Computed values

r2SCAN predicts that KBrCl2 (R-3m) has a hole mass (harmonic mean over directions) of 1.811 m_e, a shear modulus (Hill average) of 3.98 GPa, a Young's modulus (Hill average) of 10.96 GPa, an elastic constant C11 of 19.93 GPa and an elastic constant C12 of 14.85 GPa. r2SCAN+D3(BJ)-ATM gives Ga6ScAlO12 (R-3) a hole mass (harmonic mean over directions) of 2.315 m_e, a highest zone-centre vibration of the computed cell of 744.6 cm⁻¹ and an energy of mixing from Ga3ScO6 and Ga3AlO6 in the R-3 structure of -8.836 meV/atom. SOGGA predicts that CdNa2STe (#156) has a hole mass (harmonic mean over directions) of 0.357 m_e, a shear modulus (Hill average) of 14.87 GPa, a Young's modulus (Hill average) of 38.16 GPa, an elastic constant C11 of 58.10 GPa and an elastic constant C12 of 28.99 GPa. r2SCAN predicts that Ba2Ca2CdS6Zn (#38) has a hole mass (harmonic mean over directions) of 0.657 m_e and a highest zone-centre vibration of the computed cell of 317.1 cm⁻¹. PBEsol gives Al2Cu2OS3 (#6) (remark: doubtful) a hole mass (harmonic mean over directions) of 0.811 m_e. r2SCAN+SOC predicts that Cl6GaMgTl (#149) has a hole mass (harmonic mean over directions) of 0.728 m_e. AM05 predicts that silver iodate (#160) has a hole mass (harmonic mean over directions) of 0.990 m_e. SOGGA11 gives PdSe8SrV2 (#147) (remark: doubtful: the gap is so narrow that the bands may be inverted) a hole mass (harmonic mean over directions) of 0.818 m_e.